{"compound": "PbHg4S5", "space_group": "Imm2", "system": "-2% biaxial strain in the (100) plane", "method": "LDA", "m_e* [m_e]": 0.36}
{"compound": "YLuSi2O7", "space_group": "C2", "system": "-1.6% (001) biaxial strain", "method": "PBE", "m_e* [m_e]": 0.48}
{"compound": "ScGe2SbTe5", "space_group": "P3m1", "system": "+0.75% (0001) biaxial strain", "method": "rev-vdW-DF2", "m_e* [m_e]": 0.57}
{"compound": "Ba3ZrPb2O9", "space_group": "P-3m1", "method": "PBEsol", "m_e* [m_e]": 0.22}
{"compound": "CdSnMgO3", "space_group": "Pmm2", "method": "PBEsol", "m_e* [m_e]": 0.38}
{"compound": "ZrGeO4 (zirconium germanate)", "space_group": "R-3m", "method": "LDA", "m_e* [m_e]": 0.85}
{"compound": "In3GaSe4", "space_group": "P3m1", "system": "+2% (0001) biaxial strain", "method": "r²SCAN+D4", "m_e* [m_e]": 0.08}
{"compound": "Sn2GeSeTe2", "space_group": "P3m1", "system": "-0.5% (0001) biaxial strain", "method": "LDA", "remark": "doubtful: the gap is so narrow that the bands may be inverted", "m_e* [m_e]": 0.12}
{"compound": "AlGaP2", "space_group": "P3m1", "method": "LDA", "m_e* [m_e]": 0.27}
{"compound": "K2ScBO4", "space_group": "F-43m", "method": "PBEsol", "m_e* [m_e]": 0.46}
{"compound": "K2NiCl4", "space_group": "P4/mmm", "method": "r²SCAN+rVV10", "m_e* [m_e]": 1.38}
{"compound": "Sc2HfO5", "space_group": "Cmc21", "system": "uniaxial strain ε = -3.6% along [100]", "method": "WC", "remark": "doubtful", "m_e* [m_e]": 1.59}
{"compound": "Ag4ClI3", "space_group": "P3m1", "system": "uniaxial strain ε = -1% along [11-20]", "method": "PBE+D3(BJ)", "m_e* [m_e]": 0.24}
{"compound": "WMo3S3Se5", "space_group": "P3m1", "system": "+2.4% biaxial strain in (0001), no Poisson relaxation", "method": "GFN1-xTB (tight binding)", "m_e* [m_e]": 0.95}
{"compound": "NbW2ReS8", "space_group": "Pmm2", "system": "+0.8% uniaxial strain along [001]", "method": "GFN1-xTB (tight binding)", "remark": "doubtful: it relaxed to a cell whose proportions differ from the given one's by over 8%", "m_e* [m_e]": 2.07}
{"compound": "Ce2TiO6", "space_group": "P-3m1", "method": "PBEsol", "remark": "doubtful", "m_e* [m_e]": 3.92}
{"compound": "Ruddlesden–Popper Sr3Ti2O7", "system": "+2% (001) biaxial strain", "method": "PBE", "m_e* [m_e]": 0.65}
{"compound": "ZrPtS4", "space_group": "P2/m", "system": "uniaxial strain ε = -1.5% along [010]", "method": "PBEsol", "m_e* [m_e]": 0.41}
{"compound": "Li2S (lithium sulfide)", "space_group": "P42/mnm", "method": "r²SCAN+D3(BJ)", "m_e* [m_e]": 0.47}
{"compound": "Pb4SSeTe2", "space_group": "Pmm2", "system": "+1.6% biaxial strain in (010), no Poisson relaxation", "method": "mBJ+SOC", "remark": "doubtful", "m_e* [m_e]": 0.11}
{"compound": "K2HF", "space_group": "P4/mmm", "system": "+3% (110) biaxial strain", "method": "PBE", "m_e* [m_e]": 0.75}
{"compound": "MgPbO2", "space_group": "P4mm", "method": "LDA+U", "m_e* [m_e]": 0.56}
{"compound": "Sn4SSe7", "space_group": "C2", "system": "in the Ge4SSe7 lattice", "method": "PBE", "m_e* [m_e]": 0.19}
{"compound": "MgZrO3 (magnesium zirconate)", "space_group": "Cm", "method": "PBE", "remark": "doubtful", "m_e* [m_e]": 1.46}